Computed values

Formula & Symmetry & System & Method & Remark & Result \\
\hline
Hf$_2$PtSe$_3$Te$_3$ & - & ultrathin sheet & HISS+SOC & - & ionisation energy 5.17 eV \\
Ta2NbSbO10 & Cm & neutral O vacancy (site 5 of 8), 28-atom cell & HSE06@PBE & - & calculated max. energy gap near E$_F$ 3.861 eV; calculated HOMO-LUMO gap 3.861 eV \\
CaHgSn & P63mc & (10-10) surface, 4.2 Å film & BEEF-vdW & doubtful: it includes the strain energy of another functional's geometry & γ$_{surf}$ 0.69 J m-2 \\
YScAgCu & P4mm, tetragonal & (110) facet, t$_{film}$ = 11.9 Å & LDA & doubtful: it includes the strain energy of another functional's geometry & γ$_{surf}$ 1.27 J m-2 \\
Pb$_4$CdTe$_5$ & - & film with its surfaces parallel to the (100) planes, around 8 Å thick, {322} surface in the parent cubic setting & vdW-DF3-opt1 & - & ionisation energy 4.75 eV \\
Ti8Ru5Ir & P1 & - & PBEsol & doubtful: the average over energy may be far from the value at the Fermi level itself, and can even change the other way & density of states within about 0.4 eV of the Fermi energy 0.654 states/eV per atom \\
Ta$_4$Mo & - & film with its surfaces parallel to the (001) planes, around 8 Å thick, {100} surface in the parent cubic setting & LDA & - & density of states within about 0.2 eV of the Fermi energy 0.910 states/eV per atom \\
ordered Rb$_{0.5}$K$_{0.5}$MgBi & P4mm, tetragonal & v$_{\mathrm{Rb}}$[0] defect, 24-site supercell, all Δμ = 0 relative to the elemental phases & PBEsol & - & formation energy E$_f$ 1.72 eV \\
Sc$_6$Ru$_5$Ge & Immm, orthorhombic & Ge$_{\mathrm{Ru}}$[0] defect (site 3 of 3), 24-atom simulation cell & r2SCAN & - & maximum atomic displacement in the host lattice 0.150 Å \\
MnAu$_6$Ag$_2$ & C2/m, monoclinic & (001) facet, t$_{film}$ = 16.4 Å & r2SCAN+rVV10 & doubtful: it includes the strain energy of another functional's geometry & γ$_{surf}$ 1.48 J m-2 \\
Ta$_4$PdIr$_{11}$ & Ama2, orthorhombic & dopants on mutually distant sites & AM05 & - & density of states within about 0.4 eV of the Fermi energy 0.412 states/eV per atom \\
ordered Sr$_{0.5}$Ca$_{0.5}$Sn$_3$ & R$\bar{3}$m, rhombohedral & (0001) facet, t$_{film}$ = 10.9 Å & r2SCAN & - & nearest-neighbor distance averaged over all atoms 3.144 Å; slab thickness between the outermost nuclei 8.693 Å; separation of the closest pair of atoms 3.027 Å \\